DFT results

Calculations on OsSn(210) surface (P2₁3) with r2SCAN (remark: may be polar) yield a surface energy of 1.2 J/m². With r2SCAN+U+rVV10, we obtain for MnTaOF₅·4H₂O(121̄) surface (P2₁) (remark: perhaps lowered by a distortion) a surface energy of 0.3 J/m². Calculations on Mn₅Co₂(0001) surface (R3̄m) with r2SCAN yield a surface energy of 2.1 J/m². With r2SCAN, we obtain for the (211) surface of BaSrCu2O4 (P4/mmm) a surface energy of 1.0 J/m². Calculations on BeGeN₂(110) surface (Pna2₁) with r2SCAN+rVV10 yield a surface energy of 2.4 J/m². Calculations on the (111) surface of Zr3WN6 (Ia-3) with r2SCAN yield a surface energy of 1.2 J/m². Calculations on the (10-11) surface of SrCaP2 (P-62m) with r2SCAN+rVV10 yield a surface energy of 1.0 J/m². Calculations on MgAl₂SiN₄(103) surface (I4̄2m) with r2SCAN+rVV10 yield a surface energy of 3.1 J/m². Calculations on Mn₃RhAs₄(101) surface (P2/m) with r2SCAN yield a surface energy of 0.8 J/m². Calculations on the (10-10) surface of Fe3Al2Ge (P63/mmc) with r2SCAN yield a surface energy of 1.7 J/m². Calculations on CaCuBi(112̄4) surface (P6₃/mmc) with r2SCAN yield a surface energy of 0.7 J/m². With r2SCAN, we obtain for the (110) surface of Ca2As (I4/mmm) a surface energy of 0.5 J/m².